DFT results

| crystal | symmetry | case | method | remark | result |
|---|---|---|---|---|---|
| amorphous phase of In-Ga-Zn-O with 10:1:1 cation stoichiometry | - | O atom (neighbours In at 2.09 Å (which has 5 O), In at 2.13 Å (4 O), Zn at 2.17 Å (4 O), In at 2.39 Å (5 O); 1.39 Å from the defect) at an O vacancy (charge +2; the missing O was bonded to 4 In; nearest metals In at 2.1 Å, In at 2.4 Å, In at 2.6 Å, In at 2.6 Å and Zn at 3.4 Å) | r²SCAN with half a core hole | such values missed their lab check; a learned potential made the glass | O K-edge XAS onset shift vs. the same atom in the defect-free structure 0.00 eV; O K-edge absorption centroid shift relative to the same atom without the defect -0.99 eV |
| the gas-phase dissociation YI2 → YI + I | - | - | r²SCAN-D4//ωB97X-D3(BJ) | not checked against measurements | bond dissociation energy at 0 K 4.01 eV |
| Ir(111) surface with a 1/4 ML (2×2) oxygen overlayer in fcc hollow sites | - | Cl atom (in Cl2Si; bonded to Si, and to Ir of the surface) of reacted SiHCl3 (split into Cl2Si (on Ir and O), H (on O) and Cl (on Ir)), adsorbed at an areal density of 0.98/nm² | RPBE ΔSCF on r²SCAN+rVV10 geometries | its lab check passed, but had no case like this; other products may be lower | Cl 2p3/2 core-electron binding energy (CEBE) from EF on a scale anchored to one measured line 198.96 eV |
| aqueous-phase complex formation step [CdCl(H2O)5]⁺ + Cl⁻ ⇄ [CdCl2(H2O)4] + H2O | - | - | PBE0-D3(BJ)/SMD//B3LYP-D4 with 12 explicit outer waters | the same calculation in ωB97M-V/SMD missed its lab check; the method's mean absolute error on like measurements is 2.2 log units | log10 of the complex formation constant at 25 °C -2.1 |
| monoclinic HfO2 | P21/c | B on Hf's site, charge -1, C1 symmetry, local vibrational mode: the 2nd highest of 3 | PBEsol at r²SCAN's lattice | its lab check passed, but had no case like this | ω_harm 1131 cm⁻¹ |
| amorphous phase of In-Ga-Zn-O with 2:1:3 cation stoichiometry | - | O atom (neighbours Ga at 1.78 Å (which has 3 O), Zn at 2.08 Å (4 O), In at 2.15 Å (5 O); 3.0 Å from the defect) at an O vacancy (charge +1; the missing O was bonded to 2 In, 1 Ga and 1 Zn; nearest metals In at 2.4 Å, In at 2.4 Å, Zn at 2.5 Å, Ga at 2.7 Å and Ga at 3.2 Å) | LAK on r²SCAN geometries | not checked against measurements; a learned potential made the glass; it may ionize in a larger cell; this form is never the stable one in HSE06 | isotropic component of the ¹⁷O hyperfine tensor -44.2 MHz; ¹⁷O HFC tensor principal value of least magnitude -31.2 MHz; ¹⁷O hyperfine principal value (intermediate in magnitude) -32.1 MHz; ¹⁷O hyperfine principal value (largest in magnitude) -69.4 MHz |
| one F atom replacing one O atom in a-InGaZnO4 at a reduced density of 5.53 g/cm³ | - | where the host O had bonds of 1.90, 2.02, 2.11 and 2.12 Å to Ga, Zn, In and Zn, respectively | r²SCAN | a learned potential made the glass; not checked against measurements; one site in one model; in a larger cell the conduction band may take its electrons; the ion has left its site, so it's more like an interstitial near a neutral vacancy; includes a lasting rearrangement of the glass | (-/+) level's depth below the conduction band minimum -0.68 eV |
| Mo3Al | No. 223 | O bound to the Mo vacancy, O coordinated by 1 Al and 3 Mo | r²SCAN+rVV10 on rescaled r²SCAN geometries | not checked against measurements | Eb of interstitial O to the vacancy (no ZPE, Eb > 0 for attraction) 2.25 eV; O–vacancy binding energy (relative to interstitial O, positive for attraction, with r2SCAN ZPE correction) 2.29 eV |
| pseudomorphic Pd on bare ZrN(100) | - | 2 monolayers | r²SCAN+rVV10 | - | work function Φ 5.06 eV; min. distance, first deposited layer to substrate nitrogen atoms 2.10 Å; QTAIM (Bader) charge per atom of the first layer -0.29 e; magnitude of the Hirshfeld spin population N↑ − N↓ per atom in the top layer 0.00 μ_B; surface-layer d-band centre with respect to the Fermi level -1.24 eV |
| Cl2 on alpha-cristobalite SiO2(101) bearing 4.9 surface Si-CH3 groups per nm² | - | not dissociated, surface concentration 0.61E14 cm-2 | HSE06-D3//r²SCAN+rVV10 | not checked against measurements; at best metastable, as a reacted form is lower in r2SCAN+rVV10 | Ead (negative values indicate attraction to the surface) -0.25 eV |
| amorphous phase of In-Ga-Zn-O with 2:3:1 cation stoichiometry | - | Ga atom (bonded to 5 O; 2.59 Å from the defect) at interstitial H (charge +1; as a hydroxyl; nearest metals Ga at 2.6 Å, Zn at 2.6 Å, Ga at 2.6 Å, Ga at 2.9 Å and Ga at 3.3 Å) | LAK on r²SCAN geometries | such values missed their lab check; a learned potential made the glass | NQCC C_Q for Ga-71 -14.1 MHz |
| interstitial O in amorphous In-Ga-Zn-O with an In:Ga:Zn atomic ratio of 2:1:2 | - | site that forms a peroxide in charge state 0, with one O bonded to Zn at 1.99 and 1.99 Å and the other to Zn at 1.96 Å and In at 2.24 Å | HISS | a learned potential made the glass; not checked against measurements, and a related check on crystals missed; a single hole may be bound too weakly; one site in one model; a lower form of another sort isn't counted | (-/0) level's depth below the conduction band minimum 0.16 eV; (2-/-) level's depth below the conduction band minimum 1.60 eV; acceptor ionization energy (-/0) 3.14 eV; (2-/-) level relative to the valence band maximum 1.71 eV |
| cristobalite-like germanium(IV) selenide | No. 122 | Cu in an interstitial position (Cu_i) | HSE06 | this charge state isn't settled | r_min(Cu–Se), charge state q = +1 2.46 Å; r_min(Cu–Se), charge state q = -1 2.35 Å |
| bare Si(100), with buckled dimers (p(2×2)) | - | Si atom (bonded to 3 H and N) of intact adsorbed SiH3(NMe2), coverage 0.85 per nm² | r²SCAN+rVV10 | at best metastable, as a reacted form is lower | bond length d(Si-H) 1.48 Å; bond length d(Si-N) 1.88 Å; height relative to the topmost heavy atom of the surface before adsorption 1.3 Å |
| elementary step CCCC* → 2C2* on the Ru(0001) surface | - | - | harmonic transition-state theory on RPBE//rev-vdW-DF2 | the barrier may be too low, as DFT didn't follow the whole path | log10 of the forward rate constant in s⁻¹ at 200 °C -0.5; log10 of the forward rate constant in s⁻¹ at 300 °C 1.8; log10 of the forward rate constant in s⁻¹ at 400 °C 3.5; log10 of the reverse rate constant in s⁻¹ at 300 °C, per site at unit coverages 0.4 |
| beta-trisilicon tetranitride | - | interstitial N (N_i), lowest-energy configuration for each charge state | HSE06 | the supercell may bias an open shell's anisotropy; not checked against measurements | CTL (+1/0) referenced to the valence band edge, cell volume changed hydrostatically by -1.5% 1.170 eV; CTL (+1/0) referenced to the valence band edge, cell volume changed hydrostatically by +1.5% 1.187 eV; CTL (+1/0) referenced to the valence band edge, -2% in-plane biaxial strain on (001) 1.167 eV; CTL (+1/0) referenced to the valence band edge, +2% in-plane biaxial strain on (001) 1.185 eV; ε(+1/0) − E_VBM for the lowest-energy orientation under [100] uniaxial stress at -1% strain 1.151 eV; ε(+1/0) − E_VBM for the lowest-energy orientation under [100] uniaxial stress at +1% strain 1.145 eV |
| elemental tantalum | No. 229 | randomly located boron interstitial defects (B_i), 3.0 defects per 100 lattice sites, static lattice, directionally averaged | PBEsol + Kubo-Greenwood | not checked against measurements | residual resistivity ρ0 17.0 micro-ohm cm; concentration-normalised residual resistivity of the defects 5.7 μΩ cm per % of sites |
| monoclinic P21/c Hf0.5Zr0.5O2 with 6.25% cation-site Ba doping and 3.12% of O sites vacant for charge compensation | - | polar-phase (001) in-plane lattice, ε∥ = -2%, this phase in its lowest-energy epitaxial orientation, single quasirandom Hf15Zr15Ba2O62 supercell | r²SCAN+rVV10 | not checked against measurements | shortest pseudocubic lattice parameter 4.934 Å; intermediate edge length of the pseudocubic cell 5.191 Å; largest of the three pseudocubic cell lengths 5.360 Å |
| TaF5/SiH3N(CH3)2 thermal ALD of TaSi2 (TaF5 dosed first) on Si-terminated TaSi2(10-12) | - | doses: 10 Pa for 2 s then 100 Pa for 10 s, with 5 s purges | a mean-field microkinetic model on optB88-vdW//rev-vdW-DF2 (worse than guessing on published processes) | this model missed its lab check; some by-products' volatility is assumed; saturation is unsure, as dense layers rebuild the surface; no growth of TaSi2, with solid C favoured; that may be false, as this functional puts deposition too far uphill; not yet steady | net number of Si atoms deposited per unit area per cycle at 300 °C 0.018 atoms/nm²; net number of Ta atoms deposited per unit area per cycle at 300 °C 0.0091 atoms/nm²; net number of Si atoms deposited per unit area per cycle at 400 °C 0.055 atoms/nm²; net number of Ta atoms deposited per unit area per cycle at 400 °C 0.028 atoms/nm² |
| fragmentation of surface-bound SiCl2N(C(CH3)(NCH3))(CH3) into SiCl2 and N,N'-dimethylacetamidinate (Me-amd) adsorbates on IrSi(011) with silicon termination (lattice constants b < a < c) | - | Me-amd: N,N'-dimethylacetamidinate | harmonic transition-state theory on optB88-vdW//rev-vdW-DF2 | the same calculation in rev-vdW-DF2 missed its lab check on barriers | log10 of the forward rate constant in s⁻¹ at 200 °C 3.8; log10 of the forward rate constant in s⁻¹ at 300 °C 5.1; log10 of the forward rate constant in s⁻¹ at 400 °C 6.1; log10 of the reverse rate constant in s⁻¹ at 300 °C, per site at unit coverages 3.6 |
| amorphous Si2N2O surface with 1.7 NH2/nm², 3.4 OH/nm² and 3.4 NH/nm² | - | etch step (*NH)2(*O)Si(OH) + HF(g) + H2O(g) → (*NH)(*O)SiF(OH) + *NH2 + H2O(g) (HF breaking the Si-N back bond, with H2O as the proton's relay), attack on the 1.73 Å bond of the Si with pre-reaction bonds to O (1.62, 1.66 Å) and N (1.70, 1.73 Å), in a cell of 1.18 nm² | HSE06-D3(BJ)//r²SCAN+rVV10 | r2SCAN+rVV10 missed its lab check on barriers; its edge-sharing tetrahedra may be unusually reactive; one patch of a glass that a learned potential made; one site of one small amorphous model; the surface is metastable, as it has a lower form | energy barrier from the adsorbed reactants to the transition state 1.16 eV; E(TS) − E(separated reactants) -0.17 eV; activation energy of the reverse reaction starting from the adsorbed products 1.53 eV |
| aluminium | No. 225 | coherent twin interface on the (111) plane | LDA on r²SCAN geometries | not checked against measurements | fault energy per unit area 57.2 mJ/m² |
| Pca2_1 ZrO2 (100) slab in vacuum (6 cation layers) | - | polar c axis, coverage of 2 HCl per 26 Å² on each face | r²SCAN+rVV10 | the same calculation in HSE06 missed its lab check; sensitive to the arrangement of H; the k-mesh can miss a band edge | IE from the bulk valence band edge (two-face mean) 8.83 eV |
| moly disilicide | No. 139 | - | r²SCAN | - | ⟨q_Bader⟩ (Mo) 0.15 e; ⟨q_Bader⟩ (Si) -0.08 e |